First-principles data

Q: What does r²SCAN give for CdAgScTe₃ (P1, #1)?
A: The mean atomic volume is 34.5 Å3/atom.